DFT results

crystal	case	method	remark	energy change on moving the solute from its most stable bulk Ir site to the most stable segregation site (negative if bound) [eV]
Al at the Σ3 (111)[1-10] symmetric tilt grain boundary (coherent twin) in fcc Ir	1.3 solute atoms per nm²	r2SCAN	this method missed its lab check	-0.15